DFT results

Q: What does r²SCAN+rVV10 give for Sr$_{2}$SiTe$_{2}$Se$_{2}$ (space group P2$_{1}$/m, No. 11)?
A: The isochoric specific heat capacity (298 K) is 0.268 kJ/(kg K).

Q: What does r²SCAN+U give for FrNiCoF6 (space group Imma)?
A: The isochoric specific heat capacity (298 K) is 0.425 kJ/(kg K).

Task: estimate the r²SCAN+rVV10 result for Ba$_{2}$InTiS$_{5}$ (space group Cmc2$_{1}$, No. 36).
Answer: isochoric specific heat capacity (298 K) 0.348 kJ/(kg K)

Q: What does r2SCAN meta-GGA give for Ca3TeO6 (space group R-3)?
A: The isochoric specific heat capacity (298 K) is 0.558 kJ/(kg K).

Task: estimate the r²SCAN+rVV10 result for AuAsO$_{2}$ (space group C2, No. 5).
Answer: isochoric specific heat capacity (298 K) 0.258 kJ/(kg K)

Q: What does r2SCAN meta-GGA give for LiCaGaN$_{2}$ (space group P2$_{1}$/c, No. 14)?
A: The isochoric specific heat capacity (298 K) is 0.657 kJ/(kg K).

Q: What does r²SCAN+U give for Ca(VO)$_{2}$(PO$_{4}$)$_{2}$ (space group Fdd2, No. 43)?
A: The isochoric specific heat capacity (298 K) is 0.681 kJ/(kg K).

Q: What does r2SCAN meta-GGA give for Zn2SnGeN4 (space group Pmn21)?
A: The isochoric specific heat capacity (298 K) is 0.386 kJ/(kg K).

Q: What does r2SCAN meta-GGA give for hexagonal AlMnSm3S7 (space group P6_3)?
A: The isochoric specific heat capacity (298 K) is 0.359 kJ/(kg K).

Task: estimate the r2SCAN meta-GGA result for LiAlAs$_{2}$O$_{7}$ (space group C2, No. 5).
Answer: isochoric specific heat capacity (298 K) 0.639 kJ/(kg K)

Q: What does r2SCAN meta-GGA give for Sr3Pd2O6 (space group C2/c)?
A: The isochoric specific heat capacity (298 K) is 0.393 kJ/(kg K).

Q: What does r2SCAN meta-GGA give for La2Hf2O5Se2 (space group I4/mmm)?
A: The isochoric specific heat capacity (298 K) is 0.268 kJ/(kg K).

Q: What does r²SCAN+rVV10 give for NaHoSe$_{2}$ (space group R$\bar{3}$m, No. 166)?
A: The isochoric specific heat capacity (298 K) is 0.278 kJ/(kg K).

Q: What does r²SCAN+rVV10 give for Cs$_{2}$MoSe$_{4}$ (space group Pnma, No. 62)?
A: The isochoric specific heat capacity (298 K) is 0.246 kJ/(kg K).

Task: estimate the r2SCAN meta-GGA result for CuPt-type In$_{0.5}$Ga$_{0.5}$P.
Answer: isochoric specific heat capacity (298 K) 0.360 kJ/(kg K)

Q: What does r2SCAN meta-GGA give for BaGaF$_{5}$ (space group P2$_{1}$2$_{1}$2$_{1}$, No. 19)?
A: The isochoric specific heat capacity (298 K) is 0.494 kJ/(kg K).

Task: estimate the r²SCAN+U result for AgNiInF$_{6}$ (space group P$\bar{3}$1c, No. 163).
Answer: isochoric specific heat capacity (298 K) 0.492 kJ/(kg K)

Q: What does r2SCAN meta-GGA give for half-Heusler HoNiSb?
A: The isochoric specific heat capacity (298 K) is 0.208 kJ/(kg K).

Task: estimate the r2SCAN meta-GGA result for SrZn$_{2}$As$_{2}$ (space group P$\bar{3}$m1, No. 164).
Answer: isochoric specific heat capacity (298 K) 0.325 kJ/(kg K)

Q: What does r²SCAN+rVV10 give for monoclinic UCl3·6H2O (space group P2/c)?
A: The isochoric specific heat capacity (298 K) is 0.699 kJ/(kg K).

Q: What does r²SCAN+rVV10 give for barium trisulfide (space group Aea2, No. 41)?
A: The isochoric specific heat capacity (298 K) is 0.389 kJ/(kg K).

Q: What does r2SCAN meta-GGA give for BiSnSbO$_{6}$ (space group P$\bar{3}$1c, No. 163)?
A: The isochoric specific heat capacity (298 K) is 0.315 kJ/(kg K).

Task: estimate the r2SCAN meta-GGA result for lithium metaperiodate (space group P2$_{1}$/c, No. 14).
Answer: isochoric specific heat capacity (298 K) 0.571 kJ/(kg K)

Q: What does r2SCAN meta-GGA give for gamma-trizinc bis(orthophosphate) (space group P2$_{1}$/c, No. 14)?
A: The isochoric specific heat capacity (298 K) is 0.572 kJ/(kg K).

Q: What does r²SCAN+rVV10 give for CaYCuTe$_{3}$ (space group P2$_{1}$/m, No. 11)?
A: The isochoric specific heat capacity (298 K) is 0.253 kJ/(kg K).

Q: What does r2SCAN meta-GGA give for Mg$_{2}$GaCr$_{3}$S$_{8}$ (space group R$\bar{3}$m, No. 166)?
A: The isochoric specific heat capacity (298 K) is 0.577 kJ/(kg K).

Q: What does r2SCAN meta-GGA give for RuSi$_{4}$P$_{4}$ (space group P1, No. 1)?
A: The isochoric specific heat capacity (298 K) is 0.533 kJ/(kg K).

Q: What does r²SCAN+rVV10 give for ZnIn2Te4 (space group I-4)?
A: The isochoric specific heat capacity (298 K) is 0.210 kJ/(kg K).

Q: What does r2SCAN meta-GGA give for CuInF$_{5}$ (space group C2/c, No. 15)?
A: The isochoric specific heat capacity (298 K) is 0.544 kJ/(kg K).

Task: estimate the r2SCAN meta-GGA result for ordered Mg$_{0.5}$Hg$_{0.5}$S (space group Cm, No. 8).
Answer: isochoric specific heat capacity (298 K) 0.314 kJ/(kg K)

Task: estimate the r2SCAN meta-GGA result for Lu$_{2}$WO$_{6}$ (space group P2/c, No. 13).
Answer: isochoric specific heat capacity (298 K) 0.270 kJ/(kg K)

Q: What does r2SCAN meta-GGA give for PdPtTeO6 (space group P-31c)?
A: The isochoric specific heat capacity (298 K) is 0.314 kJ/(kg K).